Computed values

La2CdPtO6 in P21/c, No. 14 was studied in r²SCAN, where its energy separation between the two highest valence bands equals 0.00 eV.

La2TaO4Cl3 in Pmmn, No. 59 was studied in r²SCAN, where its energy separation between the two highest valence bands equals 0.00 eV.

BaS2 in C2/c was studied in r2SCAN+rVV10, where its energy separation between the two highest valence bands equals 0.10 eV.

Within r2SCAN+rVV10, C12H21NO4 in P1, No. 1 is found to have an energy separation between the two highest valence bands of 0.06 eV.

Within r2SCAN+rVV10, K2CaCdAs2 in P-4m2, No. 115 is found to have an energy separation between the two highest valence bands of 0.00 eV.

Bi2GeS4 in Pnma, No. 62 was studied in r2SCAN+rVV10, where its energy separation between the two highest valence bands equals 0.00 eV.

C10H6N2O6Re2 in P21/m, No. 11 was studied in r2SCAN+rVV10, where its energy separation between the two highest valence bands equals 0.00 eV.

NaSn2(AsO4)3 in R-3c was studied in r²SCAN, where its energy separation between the two highest valence bands equals 0.03 eV.

Hf2ON2 in P2/c, No. 13 was studied in r²SCAN, where its energy separation between the two highest valence bands equals 0.00 eV.

triclinic Ca5(AsO4)3F apatite was studied in r²SCAN, where its energy separation between the two highest valence bands equals 0.00 eV.

Within r²SCAN, augelite (Al2(PO4)(OH)3) is found to have an energy separation between the two highest valence bands of 0.01 eV.

Within r2SCAN+rVV10, C24H34N4O6 in P-1, No. 2 is found to have an energy separation between the two highest valence bands of 0.02 eV.

LaCuMgS3 in P21/m was studied in r²SCAN, where its energy separation between the two highest valence bands equals 0.08 eV.

C9H20Br4ClN in I-4, No. 82 was studied in r2SCAN+rVV10, where its energy separation between the two highest valence bands equals 0.00 eV.

Within r2SCAN+rVV10, Tl3TbAc2Te6 in C2/m, No. 12 is found to have an energy separation between the two highest valence bands of 0.83 eV.

Al2Se2IBr in Cm, No. 8 was studied in r2SCAN+rVV10, where its energy separation between the two highest valence bands equals 0.62 eV.

RhSi3P2 in P1 was studied in r²SCAN, where its energy separation between the two highest valence bands equals 0.59 eV.

GaSiF5 in Immm, No. 71 was studied in r²SCAN, where its energy separation between the two highest valence bands equals 1.94 eV.

RbMgScBr6 in P-31c, No. 163 was studied in r2SCAN+rVV10, where its energy separation between the two highest valence bands equals 0.00 eV.

Within r2SCAN+rVV10, FrTlCl3 in R-3, No. 148 is found to have an energy separation between the two highest valence bands of 1.46 eV.

Within r2SCAN+rVV10, RaCaMgP2 in Cmc21 is found to have an energy separation between the two highest valence bands of 0.23 eV.

Within r²SCAN, Li6GeBr8 in Fm-3m, No. 225 is found to have an energy separation between the two highest valence bands of 1.24 eV.

Within r²SCAN, AcO(OH) in P21, No. 4 is found to have an energy separation between the two highest valence bands of 0.05 eV.

C6H10N4O4 in P-1 was studied in r2SCAN+rVV10, where its energy separation between the two highest valence bands equals 0.20 eV.